Simulation summary

When BaWO4(001) grown on RbLuO2(0001) is calculated with r2SCAN+rVV10, the work of separation is 0.21 J/m², the shortest distance across is 3.05 Å and the interface dipole is 0.82 eV.
When hydrogen at an interfacial interstitial position in the NiSi2(001)/Si(001) contact (areal density 1.69 × 10¹⁴ cm⁻²) is calculated with DFT (r2SCAN) (remark: another sort of site lies lower; an idealized interface; this method failed its lab check), the electron barrier is 0.12 eV and the hole barrier is 0.66 eV.
When Cu_i at the GaP/Si(001) heterointerface (areal density 0.84 × 10¹⁴ cm⁻²) is calculated with DFT (r2SCAN), the segregation energy (from the interior of Si) is 0.00 eV and the segregation energy (from the interior of GaP) is -0.77 eV.
We ran r2SCAN+rVV10 on P42/mnm TaO2(100) on P63/mmc WSe2(0001) and found that its shortest distance across is 3.07 Å and its interface dipole is 0.12 eV.
When the In0.25Ga0.75As0.75Sb0.25/ZnxMg1−xSe (x = 0.5) heterojunction, coherently strained to (110)-oriented InP is calculated with HSE06+SOC (remark: this method failed a lab check: barrier for electrons), the electron barrier from the first layer into the second is 0.542 eV.
We ran r2SCAN+rVV10 with dielectric-dependent hybrid r2SCAN band edges on the CdSnAs2(100)/InP(100) heterointerface, coincidence cell 2 (remark: not checked against measurements) and found that its valence offset (film less substrate) is 0.53 eV and its conduction offset (film less substrate) is -0.82 eV.
We ran r2SCAN+rVV10 on SrSn(010) grown on InSe(0001) [P6_3/mmc] (remark: this method failed a lab check: work of separation) and found that its work of separation is 0.73 J/m².
We ran r2SCAN+rVV10 with HSE06 band edges on CoAsS(010) covered by YIr2(100) (remark: this method failed a lab check: a barrier's change between two metals on one substrate) and found that its electron barrier is 0.73 eV and its hole barrier is 1.06 eV.
When a film of CuZn(110) on Hf-ended SrHfO3(010) (orthorhombic perovskite type) is calculated with r2SCAN+rVV10 with HSE06 band edges, the electron barrier is 2.58 eV.
We ran r2SCAN+rVV10 with HSE06 band edges on the cubic ZrO2(110)/YAlO3(100) heterointerface and found that its valence offset (film less substrate) is 1.29 eV and its conduction offset (film less substrate) is -1.07 eV.
We ran r2SCAN with hybrid band edges on the 4H-SiC–amorphous B0.6Zn0.4O1.3 interface (remark: a learned potential made the glass) and found that its hole barrier is 2.868 eV.
When the GaAs–amorphous HfO2 interface is calculated with DFT (r2SCAN) (remark: a learned potential made the glass; this method failed its lab check), the insulator density is 8.912 g/cm³ and the insulator's optical permittivity is 4.128.
We ran r2SCAN+rVV10 on Ba3TiS5(001) grown on MgGeAs2(001) and found that its work of separation is 0.84 J/m², its shortest distance across is 2.31 Å and its interface dipole is -0.52 eV.
When Cmcm BaPd(010) on I4/mmm MoSi2(001) is calculated with r2SCAN+rVV10, the work of separation is 1.46 J/m², the shortest distance across is 3.38 Å and the contact potential is -2.39 eV.
When P63/mmc Co(10-11) on Fm-3m Rh(111) is calculated with r2SCAN+rVV10, the work of separation is 5.12 J/m², the shortest distance across is 2.41 Å and the contact potential is -0.30 eV.
We ran HSE06+SOC on the Hg0.625Mg0.375Se0.875Te0.125/Cd0.1875Mg0.8125Se0.75Te0.25 heterojunction, coherently strained to (001)-oriented Zn0.875Mg0.125Te and found that its electron barrier from the first layer into the second is 1.298 eV, its hole barrier from the first layer into the second is 0.433 eV, its theoretical first layer's gap is 0.807 eV and its theoretical second layer's gap is 2.538 eV.
When an YPt2/AlGaSb2(001) Schottky junction is calculated with r2SCAN with HSE06 band edges (remark: this method failed its lab check), the electron barrier is 0.31 eV and the hole barrier is 0.54 eV.
When amorphous Sc0.5Si0.5O1.27N0.32 on GaN is calculated with DFT (r2SCAN) (remark: a learned potential made the glass), the insulator density is 3.013 g/cm³ and the insulator's optical permittivity is 3.378.
We ran r2SCAN+rVV10 on HfGe2(021) grown on AlGaAs2(112) [zincblende (110)] and found that its shortest distance across is 2.40 Å and its interface dipole is 0.14 eV.
When TiZn3 on ZnO(10-10) is calculated with DFT (r2SCAN), the interface energy is -0.11 J/m².
When the In0.6875Al0.125Ga0.1875As0.6875Sb0.3125/InAs0.5625P0.125Sb0.3125 heterojunction, coherently strained to (001)-oriented GaSb is calculated with HSE06+SOC, the hole barrier from the first layer into the second is -0.079 eV and the theoretical first layer's gap is 0.356 eV.
When ScS(100) grown on hexagonal MoTe2(0001) is calculated with r2SCAN+rVV10 (remark: this method failed a lab check: work of separation), the work of separation is 0.51 J/m².
When WSTe on WS2 is calculated with r2SCAN+rVV10 with HSE06 band edges, the electron barrier from the lower sheet into the upper is 0.777 eV.
When TbZn(100) grown on CaTa4O11(11-22) is calculated with r2SCAN+rVV10, the shortest distance across is 2.14 Å and the interface dipole is -1.02 eV.